{"compound": "Ni3Ga2Al", "space_group": "P-3m1", "method": "DFT-r2SCAN", "plasma frequency [eV]": 7.10, "rms Fermi velocity [×10⁵ m/s]": 7.60, "resistivity times mean free path [×10⁻¹⁶ Ω m²]": 7.55, "lowest plasma frequency [eV]": 7.09, "highest plasma frequency [eV]": 7.12, "resistivity times mean free path along best axis [×10⁻¹⁶ Ω m²]": 7.51}
{"compound": "Sr2PtAu2", "space_group": "C2/m", "method": "DFT-r2SCAN", "plasma frequency [eV]": 3.32, "rms Fermi velocity [×10⁵ m/s]": 6.01, "resistivity times mean free path [×10⁻¹⁶ Ω m²]": 28.2, "lowest plasma frequency [eV]": 2.88, "highest plasma frequency [eV]": 3.78, "resistivity times mean free path along best axis [×10⁻¹⁶ Ω m²]": 21.6}
{"compound": "UHfSe4", "space_group": "C2/m", "method": "r2SCAN+rVV10", "plasma frequency [eV]": 1.38, "rms Fermi velocity [×10⁵ m/s]": 2.41, "resistivity times mean free path [×10⁻¹⁶ Ω m²]": 71.1, "lowest plasma frequency [eV]": 0.17, "highest plasma frequency [eV]": 1.96, "resistivity times mean free path along best axis [×10⁻¹⁶ Ω m²]": 40.1}
{"compound": "Sr2Au4Ga3Sb", "space_group": "P-4m2", "method": "DFT-r2SCAN", "plasma frequency [eV]": 4.63, "rms Fermi velocity [×10⁵ m/s]": 6.33, "resistivity times mean free path [×10⁻¹⁶ Ω m²]": 15.7, "lowest plasma frequency [eV]": 2.95, "highest plasma frequency [eV]": 5.27, "resistivity times mean free path along best axis [×10⁻¹⁶ Ω m²]": 12.0}
{"compound": "Pt3AlB", "space_group": "R-3c", "method": "DFT-r2SCAN", "plasma frequency [eV]": 5.06, "rms Fermi velocity [×10⁵ m/s]": 9.63, "resistivity times mean free path [×10⁻¹⁶ Ω m²]": 19.0, "lowest plasma frequency [eV]": 4.77, "highest plasma frequency [eV]": 5.20, "resistivity times mean free path along best axis [×10⁻¹⁶ Ω m²]": 18.7}
{"compound": "Sr2PdGa4Ge3", "space_group": "P-4m2", "method": "DFT-r2SCAN", "plasma frequency [eV]": 3.76, "rms Fermi velocity [×10⁵ m/s]": 6.51, "resistivity times mean free path [×10⁻¹⁶ Ω m²]": 25.1, "lowest plasma frequency [eV]": 1.46, "highest plasma frequency [eV]": 4.49, "resistivity times mean free path along best axis [×10⁻¹⁶ Ω m²]": 18.1}
{"compound": "Y4Ni3Ge8", "space_group": "Pmm2", "method": "DFT-r2SCAN", "plasma frequency [eV]": 4.03, "rms Fermi velocity [×10⁵ m/s]": 5.63, "resistivity times mean free path [×10⁻¹⁶ Ω m²]": 18.4, "lowest plasma frequency [eV]": 2.14, "highest plasma frequency [eV]": 4.88, "resistivity times mean free path along best axis [×10⁻¹⁶ Ω m²]": 12.6}
{"compound": "Ba2Ag3Sb5", "space_group": "C2/c", "method": "r2SCAN+rVV10", "plasma frequency [eV]": 2.82, "rms Fermi velocity [×10⁵ m/s]": 4.80, "resistivity times mean free path [×10⁻¹⁶ Ω m²]": 32.7, "lowest plasma frequency [eV]": 1.76, "highest plasma frequency [eV]": 4.15, "resistivity times mean free path along best axis [×10⁻¹⁶ Ω m²]": 16.8}
{"compound": "LaMgPd2Si2", "space_group": "P-3m1", "method": "DFT-r2SCAN", "plasma frequency [eV]": 5.14, "rms Fermi velocity [×10⁵ m/s]": 6.28, "resistivity times mean free path [×10⁻¹⁶ Ω m²]": 12.0, "lowest plasma frequency [eV]": 4.06, "highest plasma frequency [eV]": 5.60, "resistivity times mean free path along best axis [×10⁻¹⁶ Ω m²]": 10.3}
{"compound": "Ti2CuGa3", "space_group": "Fmmm", "method": "DFT-r2SCAN", "plasma frequency [eV]": 2.34, "rms Fermi velocity [×10⁵ m/s]": 3.02, "resistivity times mean free path [×10⁻¹⁶ Ω m²]": 29.8, "lowest plasma frequency [eV]": 1.77, "highest plasma frequency [eV]": 3.13, "resistivity times mean free path along best axis [×10⁻¹⁶ Ω m²]": 17.7}
{"compound": "RuIrPdPt", "space_group": "P4mm", "method": "DFT-r2SCAN", "plasma frequency [eV]": 6.72, "rms Fermi velocity [×10⁵ m/s]": 5.33, "resistivity times mean free path [×10⁻¹⁶ Ω m²]": 6.16, "lowest plasma frequency [eV]": 5.20, "highest plasma frequency [eV]": 7.37, "resistivity times mean free path along best axis [×10⁻¹⁶ Ω m²]": 5.04}
{"compound": "Y2Cu3Al", "space_group": "Fmmm", "method": "DFT-r2SCAN", "plasma frequency [eV]": 4.45, "rms Fermi velocity [×10⁵ m/s]": 4.60, "resistivity times mean free path [×10⁻¹⁶ Ω m²]": 12.3, "lowest plasma frequency [eV]": 4.25, "highest plasma frequency [eV]": 4.70, "resistivity times mean free path along best axis [×10⁻¹⁶ Ω m²]": 11.3}